gaseous SeMe was studied in PBE0-D3(BJ), where its R(Se-C), central atom-ligand equals 1.932 Å, its intrinsic atomic orbital charge on the central Se equals 0.04 e and its QTAIM atomic charge q(Se) at the central atom equals 0.06 e.
Within PBEsol + Boltzmann transport, L12 Cu3Pd (space group Pm-3m) (remark: the same calculation in r2SCAN missed its lab check) is found to have a resistivity due to electron-phonon scattering at 295 K of 2.63 μΩ-cm, a resistivity due to electron-phonon scattering at 373 K of 3.37 μΩ-cm and a resistivity due to electron-phonon scattering at 673 K of 6.04 μΩ-cm.